Computed values

Within LAK on r2SCAN geometries, an O atom (neighbours Zn at 1.89 Å (which has 4 O), In at 2.18 Å (5 O), In at 2.20 Å (5 O), In at 2.24 Å (6 O); 2.63 Å from the defect) at interstitial H (charge -1; as H on metal; nearest metals In at 1.8 Å, In at 2.3 Å, Ga at 3.2 Å, Zn at 3.5 Å and Ga at 3.5 Å) in a-InGaZnO4 (low density, 5.53 g/cc) (remark: such values missed their lab check; a learned potential made the glass; usually not the lowest form at this charge) is found to have an electric quadrupole coupling constant C_Q of the O-17 nucleus of 0.97 MHz and an EFG asymmetry parameter η of 0.58.
Within HSE06 on r2SCAN geometries, an O atom (bonded to 1 In and 3 Ga at 1.95 to 2.06 Å) in amorphous InGaZnO_x (In/Ga/Zn molar ratio 2/2/1) (defect-free quenched configuration #5) (remark: such values missed their lab check; a learned potential made the glass) is found to have an electric quadrupole coupling constant C_Q of the O-17 nucleus of 2.33 MHz.
An O atom (bonded to 4 In; 3.33 Å from the defect) at an O vacancy holding one H (charge +1; as H on metal; the missing O was bonded to 3 In; nearest metals In at 1.9 Å, In at 2.3 Å, In at 2.4 Å, In at 3.4 Å and In at 4.0 Å) in am-In2O3 was studied in DFT-r2SCAN (remark: such values missed their lab check; a learned potential made the glass), where its electric quadrupole coupling constant C_Q of the O-17 nucleus equals 4.62 MHz and its EFG asymmetry parameter η equals 0.41.
Within DFT-r2SCAN, an O atom (bonded to 3 In and 1 Ga; to 2 In and 1 Ga without the defect; 3.44 Å from the defect) at an O vacancy holding one H (charge -1; as H on metal; the missing O was bonded to 2 In and 1 Ga; nearest metals In at 1.8 Å, In at 2.1 Å, Ga at 2.1 Å, In at 3.7 Å and Ga at 3.7 Å) in amorphous oxide of In and Ga in the atomic ratio 1:1 (remark: such values missed their lab check; a learned potential made the glass; metals trap two of the electrons, and in HSE06 such forms are almost never as stable as charge +1) is found to have an electric quadrupole coupling constant C_Q of the O-17 nucleus of -2.08 MHz and an EFG asymmetry parameter η of 0.31.